Computed values

Formula	Theory	Remark	Result
single Ni adatom on a free-standing pristine 1H-TaS2 monolayer	rev-vdW-DF2	not checked against measurements; assumes that the spin changes freely	activation energy for penetration of the sheet from the site where it lands 2.66 eV
one Li atom on free-standing graphene with a single C vacancy whose 3 rim atoms are replaced by N	r²SCAN+rVV10	not checked against measurements; leaving the opening costs more	activation energy for penetration of the sheet from the site where it lands 1.07 eV
one Ru atom on free-standing monolayer h-BN with a four-atom hole (one B and its three neighbours)	r²SCAN+rVV10	not checked against measurements; the atom falls into the opening, which then holds it; leaving the opening costs more	activation energy for penetration of the sheet from the site where it lands 0.00 eV
one Sn atom on free-standing monolayer 1T-PtSe2 with two Se vacancies, one in each face and as close as they can be	HSE06+rVV10 on r²SCAN+rVV10 geometries	not checked against measurements; leaving the opening costs more	activation energy for penetration of the sheet from the site where it lands 1.25 eV
single Pd atom on unsupported 1H-phase MoTe2 monolayer with one substitutional O at an upper-face Te site	rev-vdW-DF2 on r²SCAN+rVV10 geometries	not checked against measurements	penetration barrier from above, relative to the landing site 1.23 eV; energy barrier for penetration through the sheet from below, measured from the landing site 1.42 eV
one Sn atom on free-standing monolayer 1H-WS2 with a vacancy of one W and three of its S neighbours (cut from the upper face)	HSE06+rVV10 on r²SCAN+rVV10 geometries	not checked against measurements; leaving the opening costs more	penetration barrier from above, relative to the landing site 0.52 eV; energy barrier for penetration through the sheet from below, measured from the landing site 0.73 eV
free-standing h-BN monolayer with one hexagonal ring removed and its 6 rim atoms each terminated with one H, plus one Re adatom	r²SCAN+rVV10	not checked against measurements; the path didn't fully converge; a trap on the path costs more to leave	activation energy for penetration of the sheet from the site where it lands 0.24 eV
one Pd atom on free-standing monolayer 1H-MoS2 with one Mo vacancy	rev-vdW-DF2 on r²SCAN+rVV10 geometries	not checked against measurements; a trap on the path costs more to leave; leaving the opening costs more	activation energy for penetration of the sheet from the site where it lands 0.00 eV